Simulation summary

rhombohedral LaAlO3 (R-3c), N on O's site next to a vacancy of Al / DFT-r2SCAN (remark: the host may rearrange around v_Al(-1)) / binding energy (positive if they attract) (N_O(+3) + v_Al(-1) → N_O–v_Al(+2)) 6.01 eV
zinc-blende GaP (F-43m), Zn on Ga's site next to Zn on Ga's site / DFT-r2SCAN / binding energy (positive if they attract) (Zn_Ga(-1) + Zn_Ga(-1) → Zn_Ga–Zn_Ga(-2)) -0.35 eV
theta-aluminum oxide, oxygen-site nitrogen paired with a vacancy on the aluminum sublattice (N_{O}–V_{Al}) / PBE0 (remark: N_O–v_Al(-3) may not be converged; N_O–v_Al can rearrange into a lower defect; v_Al(-3) may not be converged) / binding energy (positive if they attract) (N_O(0) + v_Al(-3) → N_O–v_Al(-3)) -0.03 eV
cubic gallium arsenide, arsenic-site nitrogen paired with interstitial hydrogen (N_{As}–H_{i}) / DFT-HSE06 / binding energy (positive if they attract) (Fermi level at the valence band's top) 1.34 eV / binding energy (positive if they attract) (Fermi level at mid-gap) 1.34 eV / binding energy (positive if they attract) (between neutral defects) 1.68 eV